DFT results

| Formula | Symmetry | Case | Method | Remark | Result |
|---|---|---|---|---|---|
| V$_{2}$Mo$_{5}$ | C2/m, monoclinic | (001) face, slab thickness = 13.6 Å | DFT-r2SCAN | - | work function φ 3.71 eV |
| Nb$_{9}$AlB$_{17}$ | Cm, monoclinic | pair arrangement: intermediate | r²SCAN+D3(BJ) | doubtful: it includes the strain energy of another functional's geometry | pair association energy (negative favors association) -0.465 eV |
| W | Pm-3n | (110) surface, 8.0 Å film | DFT-r2SCAN | - | nearest-neighbor distance averaged over all atoms 2.557 Å; height difference between the highest and lowest nuclei in the film 6.678 Å; minimum atomic pair distance r$_{min}$ 2.522 Å |
| Cd$_{2}$ZnS$_{2}$Te | P3m1, trigonal | - | rSCAN | doubtful: it includes the strain energy of another functional's geometry | formation energy -0.73 eV atom⁻¹ |